Calculated properties

Task: estimate the r²SCAN result for Ni2Si on Si(001), with segregated Pt.
Answer: interface energy 0.97 J/m²